Simulation summary

SrRh<sub>2</sub>SiGe (space group Cm) by SCAN (remark: doubtful: it includes the strain energy of another functional's geometry) → ΔH<sub>f</sub> -0.96 eV/atom
NbIr<sub>2</sub>Fe (space group Cmcm) by MACE-MPA-0 (machine-learned potential) (remark: without LO-TO splitting) → top zone-centre optical mode 215 cm^-1